## Au2GaPb2 [Cmc2_1], under uniaxial strain of -0.75% in the [100] direction
DFT-r2SCAN results
longest Ga–X distance (X = first-shell neighbor): 3.377 Å
mean lateral strain ε_lat: 0.373 %

## Tl3GaAlSb5 [Imm2], biaxial ε∥ = +1.6%, (010) plane
DFT-r2SCAN results
longest Ga–X distance (X = first-shell neighbor): 2.737 Å
out-of-plane strain ε⊥ for the (010) orientation: -1.102 %

## GaAlPAs [Pmm2], biaxial ε∥ = +1.5%, (100) plane
DFT-PBEsol results
longest Ga–X distance (X = first-shell neighbor): 2.462 Å
out-of-plane strain ε⊥ for the (100) orientation: -0.830 %

## Al5Ga3N8 [C222], under uniaxial strain of -1.5% in the [100] direction
DFT-HSE06 results
longest Ga–X distance (X = first-shell neighbor): 2.122 Å
mean lateral strain ε_lat: 0.309 %

## SrLaGa8 [C2/m], biaxial ε∥ = +1.5%, (001) plane
DFT-r2SCAN results
longest Ga–X distance (X = first-shell neighbor): 2.642 Å

## InGa3Al4As8 [C2], P = 3 GPa
DFT-HSE06 results
longest Ga–X distance (X = first-shell neighbor): 2.452 Å
volumetric change: -3.752 %